Density, by material and method

α-Al2O3 (R-3c): experiment: 3.98 g/cm³ (ceramic, sintered) | calculated: PBE0 4 g/cm³; DFT (r2SCAN) 3.99 g/cm³; DFT (LDA) 4.043 g/cm³; DFT-PBEsol 3.954 g/cm³; DFT-PBE 3.868 g/cm³
Ba2PI (R-3m): experiment: 4.48 g/cm³ (anti-α-NaFeO2 type) | calculated: DFT (r2SCAN) 4.4 g/cm³; DFT-PBE 4.38 g/cm³; DFT-PBEsol 4.595 g/cm³; HSEsol 4.58 g/cm³; hybrid DFT (HSE06) 4.41 g/cm³
MgCr2O4 (Fd-3m): experiment: 4.41 g/cm³ (spinel, specific gravity); 4.42 g/cm³ (spinel, X-ray density); 4.43 g/cm³; 4.415 g/cm³ (cubic spinel, specific gravity) | calculated: hybrid DFT (HSE06) 4.43 g/cm³; r2SCAN+rVV10 4.45 g/cm³; DFT-PBEsol 4.48 g/cm³; r2SCAN+U+rVV10 4.43 g/cm³; DFT (r2SCAN) 4.42 g/cm³
wurtz-kesterite Li2ZnGeSe4: experiment: 4.193 g/cm³ (monoclinic, calculated from X-ray cell) | calculated: DFT-PBEsol 4.216 g/cm³; DFT (r2SCAN) 4.14 g/cm³; r2SCAN+rVV10 4.21 g/cm³; HSEsol 4.25 g/cm³
rock-salt TaN: experiment: 15.6 g/cm³ (δ, fcc) | calculated: DFT-PBE 15.03 g/cm³; DFT (r2SCAN) 15.24 g/cm³; DFT (LDA) 15.63 g/cm³; DFT-PBEsol 15.43 g/cm³; hybrid DFT (HSE06) 15.4 g/cm³
P3N5 (Imm2): experiment: 3.65 g/cm³ (γ) | calculated: DFT-PBE 3.28 g/cm³; hybrid DFT (HSE06) 3.11 g/cm³
LaN (Fm-3m): experiment: 6.813 g/cm³ (X-ray); 6.73 g/cm³ (cubic, 298 K); 6.85 g/cm³ | calculated: DFT (LDA) 7.155 g/cm³
monoclinic VBiO4 (C2/c): experiment: 6.95 g/cm³ (clinobisvanite) | calculated: DFT-PBE 7.041 g/cm³; hybrid DFT (HSE06) 7.083 g/cm³